Simulation summary

hydroxylated monoclinic (-111) HfO2 with surface densities of 2.3 × 10¹⁴ cm⁻² terminal OH, 2.3 × 10¹⁴ cm⁻² bridging OH and 2.3 × 10¹⁴ cm⁻² H2O, surface Hf atom (bonded to 7 O; 2.0 Å below the adsorbate-free surface's top heavy atom) beside reacted HCl (split into Cl (on Hf) and H (on O)), adsorption density 0.76 nm⁻² / r²SCAN ΔSCF on r²SCAN+rVV10 geometries (remark: its lab check passed, but had no case like this; its calibration, in a metal, may not carry over; other products may be lower; less sure for a transition metal in a compound) / core-level Hf 4f7/2 binding energy (from the vacuum level of the adsorbate-free surface, calibrated to one measured line): 21.11 eV